First-principles data

With B2GP-PLYP-D3(BJ)//ωB97X-D3(BJ), we obtain for Ru(OH)₂ → Ru(OH) + OH (gas phase) (remark: not checked against measurements) a bond dissociation energy at 0 K of 4.00 eV.
With DFT-r2SCAN, we obtain for an O atom (bonded to 2 Ga and 1 Zn; 3.44 Å from the defect) at interstitial H (charge -1; as a hydroxyl; nearest metals In at 2.7 Å, In at 2.8 Å, Ga at 3.2 Å, In at 3.5 Å and Zn at 3.5 Å) in a-InGaZnO₄ (cooling rate 270 K/ps) (remark: not checked against measurements; a learned potential made the glass; it may ionize in a larger cell; metals trap two of the electrons, and in HSE06 such forms are almost never as stable as charge +1; without the cell's charged background, about 0.2 eV higher per unit of positive charge; with the core hole its sign may differ) an initial-state O 1s binding-energy shift (relative to its element's mean in the defect-free film) of 0.14 eV and an initial-state O 1s binding-energy shift (relative to the same atom without the defect) of -0.08 eV.
Calculations on S substituting for Si at the coincidence interface of tetragonal MoSi2(110) with bcc Ta(110) (one solute atom per 1.06 nm², matched at 3:7 surface cells, rotated by 24.7°, Ta strained by 1.4% and -3.1%) with RPBE (remark: not checked against measurements; an idealized interface, with no sites tried inside the Ta) yield a segregation energy from a substitutional site in bulk MoSi2 (negative if bound) (most stable site) of -1.07 eV.
With r2SCAN+rVV10, we obtain for anatase TiO₂ co-doped with 1 V on Ti and 1 N on O sites per 8 formula units (lowest-energy arrangement identified, zero stress, space group Cm (No. 8)) (remark: not checked against measurements) a share of O in the conduction band edge of 0.05.
Calculations on CH₃CH(CH₂)NC(CH₃)NCH(CH₃)CH₃ adsorbed on the Al/Co-terminated CoAl(110) surface with RPBE//rev-vdW-DF2 (remark: the same calculation in rev-vdW-DF2 missed its lab check) yield a formation energy (against CH4(g), NH3(g) and H2(g)) of 9.02 eV.
Calculations on Cu at the [001] Σ13 (510) symmetric tilt grain boundary in bcc Mo (most stable site, solute coverage of 1 atom per 0.76 nm²) with DFT-r2SCAN yield a shortest Cu-Mo distance from the solute of 2.47 Å, a Bader charge of the Cu solute of -0.81 e and a Voronoi volume of the Cu solute of 12.7 Å³.
With r2SCAN+rVV10, we obtain for C-doped m-HfO₂ (P21/c), 3.12 cat% C (zero external stress, random alloy modelled by one Hf₃₁CO₆₄ SQS) a monoclinic angle of 99.4 degrees and a volume per cation site of 34.35 Å³.
With DFT-r2SCAN, we obtain for W_i in amorphous Ru₅₀Ta₅₀ (atom relaxed after insertion at the largest voids, unweighted mean over sites) (remark: this method missed its lab check; a learned potential made the glass; some hops end in hardly any well; single hops understate the barrier to diffusion) a barrier of the easiest single hop of 1.59 eV.
Calculations on Mg₂Rh (I4/mmm) with TASK (remark: not checked against measurements) yield a Fermi surface area summed over both spins of 23.6 Å⁻², a mean Fermi velocity of 8.93 ×10⁵ m/s and a density of states at the Fermi level of 0.286 states/(eV atom).
Calculations on the reaction CH₂CHCH₂* + O* → CH₂CCH₂* + OH* on the Cu(111) surface with RPBE//rev-vdW-DF2 (remark: not checked against measurements) yield a reaction energy (each species adsorbed separately) of 0.48 eV.
Calculations on a C atom (in C2H6N; bonded to 3 H and N; C-N 1.45 Å) of the adsorbed product of the step Hf(NMe2)4 → Hf(NMe2)3* + NMe2* on clean wurtzite ZnO(101̄0) (adsorbate coverage of 0.75 per nm²) with r2SCAN ΔSCF on r2SCAN+rVV10 geometries (remark: not checked against measurements; the product may have lower forms) yield a core-level C 1s binding-energy shift (relative to C bonded to 3 H and N in gaseous Hf(NMe2)4) of -1.11 eV, an initial-state part of the C 1s shift (relative to C bonded to 3 H and N in gaseous Hf(NMe2)4) of 0.01 eV and a final-state (screening) part of the C 1s shift (relative to C bonded to 3 H and N in gaseous Hf(NMe2)4) of -1.12 eV.
With DFT-HSE06, we obtain for a substitutional N dopant (NSi) in Si-I (lowest-energy structure taken separately for each charge) an isotropic principal value of the elastic dipole (positive if it expands the crystal) (charge +1, Fermi level at the valence band top) of -16.2 eV.